Calculated properties

Q: What does rev-vdW-DF2 give for a two-dimensional crystal of W₂SeTe₃ (uniaxial strain ε_yy = +3%, y in-plane and ⊥ shortest lattice vector) (remark: without LO-TO splitting)?
A: The top zone-centre optical mode is 255 cm^-1.

Q: What does DFT-PBEsol give for MgZnO2 in Cm?
A: The directionally averaged hole effective mass (harmonic mean) is 0.822 m_0.

Q: What does DFT-r2SCAN give for Ba2PrSbO6 in Fm-3m (remark: doubtful: the average over energy may be far from the value at the Fermi level itself, and can even change the other way)?
A: The electronic density of states near the Fermi level (within about 0.2 eV) is 0.529 states/eV per atom.

Task: estimate the GFN1-xTB (tight binding) result for Si4GeSn3 in R3m (-0.8% biaxial strain in the (0001) plane).
Answer: strain energy E_s 1.001 meV/atom and average in-plane stress (tensile positive) -0.746 GPa